Computed values

HISS predicts that a substitutional carbon defect (C_Si) near the SiO2-on-SiC interface (4H polytype, (11-20) plane) (0.6 Å into the amorphous SiO2 from interface 2, at a site bonded to 1 C + 3 O, Fermi level at the VBM of 4H-SiC, against graphite and Si) (remark: one site in one model; involves a charge that breaks a bond of the interface's own; not checked against measurements) has a formation energy (charge -1) of 8.67 eV.
RPBE//r2SCAN+rVV10 gives the reaction H2O(g) → O(surface) + H2(g) on Ge(100)-(2×1), with one H on each dimer atom, after adsorbing 1.6 O per nm² (1.28 nm² cell) (remark: r2SCAN+rVV10 missed its lab check on metals; a rebuilt layer, which a real surface needn't reach) a mean reaction energy (from zero up to this coverage) of 0.12 eV.
rev-vdW-DF2 gives CCHCHC adsorbed on Rh(111) precovered with 4.0 CO per nm² (1.01 nm² cell) a net Bader charge on the adsorbate of -0.48 e, a work function change on adsorption of -0.54 eV and a highest harmonic wavenumber of the adsorbate of 3078 cm-1.
ωB97M-V//r2SCAN+rVV10 gives EtOH adsorbed on bare 4H-SiC(11-20) (molecular adsorbate, areal density 0.93 nm⁻²) (remark: the same calculation in r2SCAN+rVV10 missed its lab check; at best metastable, as a reacted form is lower in r2SCAN+rVV10) an adsorption energy (negative if bound) of -1.88 eV.
r2SCAN+rVV10 gives an O atom (bonded to C, and to Al of the surface) of intact adsorbed HCOOH on bare Al(111) (coverage 0.91 per nm²) a bond length O-C of 1.36 Å, a bond length O-Al (to the surface) of 1.80 Å and a height above the adsorbate-free surface's top heavy atom of 1.9 Å.
r2SCAN+rVV10 predicts that the reaction Ga-O-H* + Sn(NMe2)4 → Ga-O-Sn(NMe2)3* + HNMe2 (next cycle's ligand exchange; following O-H* + GaMe3 → O-GaMe2* + CH4 and then O-GaMe2* + H2O → O-GaMe(OH)* + CH4 and then O-GaMe(OH)* + H2O → O-Ga(OH)2* + CH4; the grafted Ga is bonded to one O and one OH of the surface) on hydroxylated α-cristobalite SiO2(101) (single silanols, 4.9 OH/nm²) (computational cell spanning 1.63 nm^2) (remark: the starting surface has a lower form) has a highest occupied level of the slab (after the step, with any gaseous product gone, relative to vacuum) of -5.42 eV, a lowest unoccupied level of the slab (after the step, with any gaseous product gone, relative to vacuum) of -2.16 eV and a change in the cell's outward dipole (after the step, with any gaseous product gone, from the surface before the step) of 0.85 e Å.
CCSD(T)//ωB97X-D3(BJ) gives the gas-phase dissociative electron attachment e⁻ + B(CH2tBu)Cl2 → BCl2 + CH2tBu⁻ (remark: not checked against measurements) a thermochemical threshold energy at 0 K of 4.25 eV.
ωB97M-V/SMD//B3LYP-D4 predicts that the aqueous cleavage of the Si-O bond of Si(OSiH3)(OH)F-OSiH3 (a cluster model of SiO2) by HF with HCl (3 further explicit waters, etchant at 1 mol/L, its parts already together, associative path) (remark: this method missed its lab check) has a Gibbs energy of the reactant complex relative to the separated reactants (25 °C) of 19.1 kJ/mol, a Gibbs energy of the first transition state relative to the separated reactants (Si-F forms and H transfer, 25 °C) of 46.9 kJ/mol, a Gibbs energy of the first intermediate relative to the separated reactants (adduct, 25 °C) of 38.2 kJ/mol, a Gibbs energy of the second intermediate relative to the separated reactants (adduct, 25 °C) of 32.8 kJ/mol, a Gibbs energy of the third transition state relative to the separated reactants (Si-O breaks, 25 °C) of 36.9 kJ/mol and a Gibbs energy of the product complex relative to the separated reactants (25 °C) of 10.9 kJ/mol.
LAK on r2SCAN geometries predicts that an O atom (neighbours Zn at 1.91 Å (which has 3 O), In at 2.09 Å (5 O), In at 2.10 Å (6 O); 3.07 Å from the defect) at an O vacancy with one H 3.0 Å away (charge -1; as H on metal; the missing O was bonded to 2 Ga and 1 Zn; the metals nearest to the vacant site are Zn at 1.8 Å, In at 2.0 Å, In at 2.5 Å, Ga at 3.3 Å and Ga at 3.5 Å) in a-In–Ga–Zn–O with cation ratio In:Ga:Zn = 2:3:1 (remark: such values missed their lab check; a learned potential made the glass; metals trap two of the electrons, and in HSE06 such forms are almost never as stable as charge +1; includes a lasting rearrangement of the glass) has a quadrupole coupling C_Q of ¹⁷O of 4.09 MHz and a field-gradient asymmetry η of 0.73.
HSE06 on r2SCAN+rVV10 geometries gives antipolar orthorhombic Pbca HfO2 with 3.12% uncompensated O vacancies on the O sites (epitaxially constrained to the polar phase's +2% biaxially strained (001) plane, in its own most stable orientation, Hf32O62 cell) (remark: not checked against measurements) a highest filled level relative to the polar Pca21 film's (aligned at the anions) of -0.09 eV and a lowest empty level relative to the polar Pca21 film's (aligned at the anions) of -0.03 eV.
HSE06 on r2SCAN geometries gives an O atom (bonded to 3 In at 2.07 to 2.12 Å) in a-In-Ga-O (cation ratio In:Ga = 2:1) (sample 3, generated by quenching, no defect introduced) (remark: such values missed their lab check; a learned potential made the glass) a quadrupole coupling C_Q of ¹⁷O of 6.61 MHz.
r2SCAN ΔSCF on r2SCAN+rVV10 geometries predicts that a surface Mo atom (bonded to H and 10 Mo; level with the adsorbate-free surface's top heavy atom; one of 2 alike) beside the adsorbed product of the step B2H6 → H* + B2H5* (B2H6 dissociates at its B-H bond) on Mo(110) (clean surface) (adsorbed at an areal density of 0.89/nm²) (remark: its lab check passed, but had no case like this; the product may have lower forms) has a core-level Mo 3d5/2 binding energy (from the Fermi level, calibrated to one measured line) of 227.74 eV, a core-level Mo 3d5/2 binding-energy shift (relative to the substrate's own line) of -0.16 eV, an initial-state part of the Mo 3d5/2 shift (relative to the substrate's own line) of -0.03 eV and a final-state (screening) part of the Mo 3d5/2 shift (relative to the substrate's own line) of -0.13 eV.
PBEsol on r2SCAN+rVV10 geometries gives a shorted capacitor of polar (Pca21) Hf0.5Zr0.5O2 (001) between Ti-ended TiN(111) electrodes (8 cation planes thick, ordered alloy, rock-salt TiN strained to fit the film, abrupt single-domain model, polarization counted from cubic fluorite, with Ru in place of the metal of the electrode's first plane at its top interface) (remark: not checked against measurements; such voltages were far off in lab checks, mostly with the wrong sign) a built-in voltage (top electron barrier minus bottom, at zero displacement field) of 1.08 V.
optB86b-vdW on r2SCAN geometries gives Zn on Zr's site in ZrC (Fm-3m) (rich limits set by the pure elements or spontaneous vacancies, ignoring other compounds) (remark: not checked against measurements) a solution energy (Zr-rich, Zn from bulk Zn) of 5.69 eV and a solution energy (C-rich, Zn from bulk Zn) of 4.50 eV.
HSE06 gives the oxygen vacancy with an added fluorine atom near the interface of amorphous Al2O3 deposited on β-Ga2O3(-201) (3.1 Å deep in a-Al2O3, measured from interface 1) (remark: one site in one model; a lower structure may be missing; not checked against measurements) a binding energy (positive if bound) relative to a free F atom (Fermi level at the VBM of β-Ga2O3) of 2.13 eV, a binding energy (positive if bound) relative to a free F atom (Fermi level at mid-gap of β-Ga2O3) of 4.22 eV and a binding energy (positive if bound) relative to a free F atom (Fermi level at the CBM of β-Ga2O3) of 6.32 eV.
HSE06+D3(BJ) gives an S vacancy near the interface of amorphous Al2O3 on monolayer MoS2 (1.5 Å into the monolayer MoS2 from interface 1, at a site bonded to 3 Mo, Fermi level at the VBM of monolayer MoS2, against orthorhombic S8) (remark: one site in one model; a broken-symmetry spin state; not checked against measurements) a formation energy (charge -1) of 4.93 eV.